Simulation summary

[r2SCAN+rVV10] Zr2CN in R-3m, (10-14) surface: surface formation energy = 1.87 J/m2
[r2SCAN] Sn3ZnEu2 in P6_3/mmc (remark: the magnetic order is undecided): maximum local moment m_max = 6.90 μB, magnetization = 0.00 T, absolute spin polarisation at the Fermi level = 0.00 %, lowest energy among non-FM spin configurations, referenced to FM = -2 meV per magnetic atom
[r2SCAN] Al7CuSr2 in P-4m2, H interstitial (H_i): binding energy E_b of one inserted H atom = 0.18 eV, ΔV on adding one H atom = 3.2 Å^3, change in total magnetic moment of the cell on adding one H atom = 0.00 μB
[r2SCAN] SnCa3Te4 in P4/mmm: calculated band gap E_g = 0.84 eV
[r2SCAN] CoW5B18 in P3m1: B_0 = 281 GPa
[r2SCAN] LaSnO in P4/nmm: ρ_calc = 6.46 g/cm³, decomposition energy (negative if stable) = -65 meV per atom, atomization energy per atom = 5.69 eV atom⁻¹, density of states at the Fermi level = 0.20 per eV per atom
[r2SCAN] Y3Ni3Zn in Cmcm: modulus of elasticity in shear = 27.1 GPa, modulus of elasticity in tension = 74 GPa
[r2SCAN] betaII-ZnLi2SiO4, no spin: calculated band gap E_g = 4.63 eV